Computed values

| Compound | Space group | System | Functional | Remark | Result |
|---|---|---|---|---|---|
| CoNiRuSi6 | P3m1 | biaxial ε_∥ = -0.75%, (0001) plane | LDA | - | electronic DOS in a window of about ±0.2 eV centered on the Fermi energy 0.346 states/eV per atom |
| Ga2InAsSb2 | I-4m2 | - | PBEsol | doubtful: the k-mesh, or the interpolation on it, may be too coarse | electronic DOS in a window of about ±0.2 eV centered on the Fermi energy 0.385 states/eV per atom |
| Cu | Fm-3m | - | LAK | - | electronic DOS in a window of about ±0.2 eV centered on the Fermi energy 0.291 states/eV per atom; avg. Fermi velocity v_F 11.43 10⁵ m/s |
| NbO6Pb2Sn | P4/mmm | - | r2SCAN+rVV10 | - | electronic DOS in a window of about ±0.2 eV centered on the Fermi energy 0.377 states/eV per atom |